Computed values

Crystal & Case & Functional & Remark & E_pot relative to the resting slab plus the isolated projectile [eV] \\
\hline
clean (-111) surface of monoclinic HfO₂ & one impact of a neutral 50 eV Ar atom, incident at 75° from the normal, on a line that passes 0.52 Å from O at the top and 1.84 Å from Hf 0.9 Å below the top, slab at 0 K, at the moment of the greatest force on the projectile & r2SCAN+rVV10 on r2SCAN geometries & not checked against measurements; one trajectory, not a mean & 13.99 \\